Simulation summary

ordered Hf0.5Zr0.5Pd6In (I4/mmm) was studied in MS-PBEl (remark: doubtful: it includes the strain energy of another functional's geometry), where its ΔH_mix relative to HfPd6In (P4/mmm) and ZrPd6In (P4/mmm) equals -0.133 meV/atom.